- monoclinic LuO4Ru in P21/c, monoclinic: DFT-r2SCAN max. AM spin splitting 0.21 eV, mean altermagnetic band splitting 0.039 eV, energy gain of the most stable altermagnetic configuration over the lowest non-altermagnetic one 6.3 meV per magnetic atom
- orthorhombic Cl4Re in Fdd2, orthorhombic: r²SCAN+rVV10 max. AM spin splitting 0.37 eV, mean altermagnetic band splitting 0.064 eV, energy gain of the most stable altermagnetic configuration over the lowest non-altermagnetic one 8.7 meV per magnetic atom
- monoclinic Lu2NaO6Ru in P21/c, monoclinic: DFT-r2SCAN max. AM spin splitting 0.13 eV, mean altermagnetic band splitting 0.026 eV, energy gain of the most stable altermagnetic configuration over the lowest non-altermagnetic one 0.8 meV per magnetic atom
- monoclinic F8Mo2Sn in Cm, monoclinic: r²SCAN+U max. AM spin splitting 0.12 eV, mean altermagnetic band splitting 0.021 eV, energy gain of the most stable altermagnetic configuration over the lowest non-altermagnetic one 0.1 meV per magnetic atom
- orthorhombic Br3V in Fddd, orthorhombic: r²SCAN+U+rVV10 max. AM spin splitting 0.15 eV, mean altermagnetic band splitting 0.034 eV
- ε-FeHO2 in Pmn21, orthorhombic: DFT-r2SCAN max. AM spin splitting 0.52 eV, mean altermagnetic band splitting 0.110 eV, energy gain of the most stable altermagnetic configuration over the lowest non-altermagnetic one 49.5 meV per magnetic atom
- perovskite CdO3V: r²SCAN+U max. AM spin splitting 0.07 eV, mean altermagnetic band splitting 0.014 eV, energy gain of the most stable altermagnetic configuration over the lowest non-altermagnetic one 6.7 meV per magnetic atom
- orthorhombic CoF3 in Ibam, orthorhombic: r²SCAN+U max. AM spin splitting 0.30 eV, mean altermagnetic band splitting 0.062 eV, energy gain of the most stable altermagnetic configuration over the lowest non-altermagnetic one 59.1 meV per magnetic atom
- tetragonal Cl5Fe2Li in I41/amd, tetragonal: r²SCAN+U+rVV10 max. AM spin splitting 0.25 eV, mean altermagnetic band splitting 0.035 eV, energy gain of the most stable altermagnetic configuration over the lowest non-altermagnetic one 1.5 meV per magnetic atom
- orthorhombic Mn2NaO6Pr in Pmn21, orthorhombic: DFT-r2SCAN max. AM spin splitting 0.18 eV, mean altermagnetic band splitting 0.016 eV, energy gain of the most stable altermagnetic configuration over the lowest non-altermagnetic one 5.6 meV per magnetic atom
- tetragonal Cu2O4Th in I41/a, tetragonal: DFT-r2SCAN max. AM spin splitting 0.26 eV, mean altermagnetic band splitting 0.053 eV, energy gain of the most stable altermagnetic configuration over the lowest non-altermagnetic one 4.5 meV per magnetic atom
- orthorhombic Br3FeK in Pnma, orthorhombic: r²SCAN+U+rVV10 max. AM spin splitting 0.07 eV, mean altermagnetic band splitting 0.006 eV, energy gain of the most stable altermagnetic configuration over the lowest non-altermagnetic one 0.1 meV per magnetic atom
- rhombohedral BiFeO3 in R3c, rhombohedral: r²SCAN+U max. AM spin splitting 0.29 eV, mean altermagnetic band splitting 0.052 eV, energy gain of the most stable altermagnetic configuration over the lowest non-altermagnetic one 58.6 meV per magnetic atom
- orthorhombic Br2Mn in Pnnm, orthorhombic: r²SCAN+U+rVV10 max. AM spin splitting 0.35 eV, energy gain of the most stable altermagnetic configuration over the lowest non-altermagnetic one 12.5 meV per magnetic atom
- monoclinic Al2Co2S3Se2 in C2, monoclinic: DFT-r2SCAN max. AM spin splitting 0.26 eV, mean altermagnetic band splitting 0.050 eV, energy gain of the most stable altermagnetic configuration over the lowest non-altermagnetic one 9.1 meV per magnetic atom
- β-CoCsO2: DFT-r2SCAN max. AM spin splitting 0.01 eV, mean altermagnetic band splitting 0.002 eV, energy gain of the most stable altermagnetic configuration over the lowest non-altermagnetic one 0.0 meV per magnetic atom
- CuFeVO5 in C2/c: r²SCAN+rVV10 max. AM spin splitting 0.44 eV, mean altermagnetic band splitting 0.075 eV, energy gain of the most stable altermagnetic configuration over the lowest non-altermagnetic one 27.9 meV per magnetic atom
- tetragonal FeLiN2Sr2 in P42/mnm, tetragonal: DFT-r2SCAN max. AM spin splitting 0.25 eV, mean altermagnetic band splitting 0.060 eV, energy gain of the most stable altermagnetic configuration over the lowest non-altermagnetic one 0.4 meV per magnetic atom
- tetragonal CuF6Pd2 in P42/mnm, tetragonal: DFT-r2SCAN max. AM spin splitting 0.25 eV, mean altermagnetic band splitting 0.086 eV, energy gain of the most stable altermagnetic configuration over the lowest non-altermagnetic one 0.8 meV per magnetic atom
- orthorhombic I3MnRb in Imma, orthorhombic: DFT-r2SCAN max. AM spin splitting 0.18 eV, mean altermagnetic band splitting 0.024 eV, energy gain of the most stable altermagnetic configuration over the lowest non-altermagnetic one 7.2 meV per magnetic atom
- monoclinic I5Mn2Rb in C2, monoclinic: DFT-r2SCAN max. AM spin splitting 0.30 eV, mean altermagnetic band splitting 0.046 eV, energy gain of the most stable altermagnetic configuration over the lowest non-altermagnetic one 0.0 meV per magnetic atom
- monoclinic Cl6CuMnNa2 in P21/c, monoclinic: r²SCAN+rVV10 max. AM spin splitting 0.23 eV, mean altermagnetic band splitting 0.044 eV, energy gain of the most stable altermagnetic configuration over the lowest non-altermagnetic one 1.2 meV per magnetic atom
- monoclinic FeHMn2O6 in P21, monoclinic: r²SCAN+U max. AM spin splitting 0.39 eV, mean altermagnetic band splitting 0.065 eV, energy gain of the most stable altermagnetic configuration over the lowest non-altermagnetic one 1.2 meV per magnetic atom
- CsCrCl2F in Cc: r²SCAN+U+rVV10 max. AM spin splitting 0.19 eV, mean altermagnetic band splitting 0.032 eV, energy gain of the most stable altermagnetic configuration over the lowest non-altermagnetic one 6.9 meV per magnetic atom
- orthorhombic Cl3MnNa in Pnma, orthorhombic: r²SCAN+U max. AM spin splitting 0.10 eV, energy gain of the most stable altermagnetic configuration over the lowest non-altermagnetic one 3.9 meV per magnetic atom
- orthorhombic Cl4MgMn in Fdd2, orthorhombic: r²SCAN+U max. AM spin splitting 0.40 eV, mean altermagnetic band splitting 0.061 eV, energy gain of the most stable altermagnetic configuration over the lowest non-altermagnetic one 2.8 meV per magnetic atom
- rhombohedral LiO3Ru in R3c, rhombohedral: r²SCAN+rVV10 max. AM spin splitting 0.28 eV, mean altermagnetic band splitting 0.059 eV, energy gain of the most stable altermagnetic configuration over the lowest non-altermagnetic one 63.4 meV per magnetic atom
- olivine GeMn2S4: r²SCAN+rVV10 max. AM spin splitting 0.17 eV, mean altermagnetic band splitting 0.022 eV, energy gain of the most stable altermagnetic configuration over the lowest non-altermagnetic one 7.2 meV per magnetic atom
- monoclinic FeMnO5V in C2/c, monoclinic: r²SCAN+U max. AM spin splitting 0.49 eV, mean altermagnetic band splitting 0.112 eV, energy gain of the most stable altermagnetic configuration over the lowest non-altermagnetic one 13.0 meV per magnetic atom
- rhombohedral CrF3 in R-3c, rhombohedral: r²SCAN+U max. AM spin splitting 0.08 eV, mean altermagnetic band splitting 0.015 eV, energy gain of the most stable altermagnetic configuration over the lowest non-altermagnetic one 2.7 meV per magnetic atom
- orthorhombic AuF3Fe2 in Imm2, orthorhombic: r²SCAN+U max. AM spin splitting 0.07 eV, mean altermagnetic band splitting 0.024 eV, energy gain of the most stable altermagnetic configuration over the lowest non-altermagnetic one 6.2 meV per magnetic atom
- orthorhombic Cu2O5Y2 in Pna21, orthorhombic: DFT-r2SCAN max. AM spin splitting 0.03 eV, mean altermagnetic band splitting 0.003 eV, energy gain of the most stable altermagnetic configuration over the lowest non-altermagnetic one 0.4 meV per magnetic atom